[PET-OMAD-S (machine-learned potential)] InAl2N2As (space group P3m1) (remark: without LO-TO splitting): highest zone-center phonon frequency = 688 cm⁻¹